A neutral vacant scandium site (Va$_{Sc}$) (site 1 of 3) in Sc$_5$SbBi$_4$ (space group Immm) (30-atom cell) was studied in OFR2, where its density of states within about 0.4 eV of the Fermi level equals 0.316 states/eV per atom.